DFT results

r²SCAN run on TaNi2Pt in I4/mmm, (110) surface, no spin finished: surface energy = 2.6 J m-2
r²SCAN run on OsCoNdSi2 (0 0 1) surface in No. 119, non-spin-polarized finished: surface energy = 1.6 J m-2
r²SCAN run on Hf2MgN3 (2 0 3) surface in No. 62 finished: surface energy = 1.5 J m-2
r²SCAN run on Cu3Se2S (0 1 0) surface in No. 63 finished: surface energy = 0.4 J m-2